Calculated properties

CdMgSe2 (Cm, no. 8) was studied in LDA, where its energy of mixing from CdSe and MgSe in the P63mc structure equals 2.655 meV/atom.